DFT results

DFT (r2SCAN) run on lithium hexafluorostannate (P42/mnm), neutral vacant F site (site 1 of 2), 36-atom cell finished: calculated largest spacing between adjacent energy levels near the Fermi level = 3.077 eV, calculated gap between the highest occupied and lowest unoccupied levels = 1.311 eV